First-principles data

compound	space group	theory	result
KNaTaWO6	P4bm	DFT-r2SCAN	volume 12.1 A^3/atom
Cs3GaOS2	P21/c	DFT-r2SCAN	net magnetic moment μ 0.00 Bohr magnetons per atom